Q: What does DFT-PBEsol give for monoclinic Ge3MoSiW (space group Cm, #8)?
A: The bulk modulus is 195 GPa.

Q: What does DFT (r2SCAN) give for monoclinic Ge4LuSc3 (space group Cm, #8)?
A: The bulk modulus is 95 GPa.

Q: What does DFT (r2SCAN) give for rhombohedral CuGdO2 (space group R-3m, #166)?
A: The bulk modulus is 123 GPa.

Q: What does DFT-PBEsol give for rhombohedral Ag2BaIn4Pd (space group R-3m, #166)?
A: The bulk modulus is 57 GPa.

Q: What does DFT-PBEsol give for tetragonal AlNbO4 (space group I4_1md, #109)?
A: The bulk modulus is 220 GPa.

Q: What does DFT-PBEsol give for tetragonal BeHgS2 (space group I-42d, #122)?
A: The bulk modulus is 77 GPa.

Task: estimate the SevenNet-l3i5 (machine-learned potential) result for CaLa2HfO6 (space group P21/c).
Answer: bulk modulus 127 GPa

Q: What does PET-OMat-S (machine-learned potential) give for tetragonal BaIn2Te4 (space group P4/nbm, #125)?
A: The bulk modulus is 18 GPa.